When cubic niobium nitride (NbN) (Fm-3m) (in uniaxial strain normal to (100), lateral lattice held) is calculated with DFT-PBEsol (remark: not checked against measurements; in r2SCAN the structure is unstable, or nearly so, even before it's strained; earlier instabilities weren't tested), the theoretical strength in uniaxial strain, taken at the first true-stress peak is 36.5 GPa and the ε_eng at peak tensile stress is 15 %.

We ran DFT (r2SCAN) on rhombohedral GeTe (R3m) (polar rhombohedral structure, in uniaxial strain normal to (0001), lateral lattice held) (remark: not checked against measurements; the functionals may not fail in the same way) and found that its theoretical strength in uniaxial strain, taken at the first true-stress peak is 1.71 GPa, its ε_eng at peak tensile stress is 13.5 % and its theoretical strength as a fraction of the constrained modulus is 0.056.

When cubic CoAl intermetallic (Pm-3m) (in uniaxial strain normal to (100), lateral lattice held) is calculated with DFT-PBEsol (remark: not checked against measurements; in r2SCAN an instability sets in before the peak), the theoretical strength in uniaxial strain, taken at the first true-stress peak is 40.1 GPa and the ε_eng at peak tensile stress is 57 %.